Simulation summary

When Ba₂Ga₃Si in P6/mmm, hexagonal (-1% isotropic strain within the (11-20) plane) is calculated with r²SCAN, the average volume per atom is 27 Å3/atom.
When LuVO4 in P2/c is calculated with LDA, the ΔE (vs. I41/amd phase) is 38.88 meV/atom.
When In₅P₄Sb in I-4, tetragonal is calculated with HSE06, the calculated band gap is 1.1 eV.
We ran WC on Au5Sn2 in P4/mmm and found that its DOS within ~0.2 eV of E_F is 0.281 states/eV per atom.
When Ag₂B₂SeS₃ in P1, triclinic is calculated with r²SCAN, the direction-averaged optical dielectric constant is 5.713 and the static refractive index n(0) averaged over directions is 2.390.
When W₅MoSi₂ in P-4m2, tetragonal (cell parameters taken from V₅MoSi₂) is calculated with HSE06, the DOS within ~0.2 eV of E_F is 0.271 states/eV per atom.
We ran PBEsol on PtCuAl2 in P-6m2 and found that its bulk resistivity at room temperature is 14 micro-ohm cm.
When Ti2C in R-3m is calculated with PET-OMAD-S (machine-learned potential), the ΔE (vs. Fd-3m phase) is 0.84 meV/atom.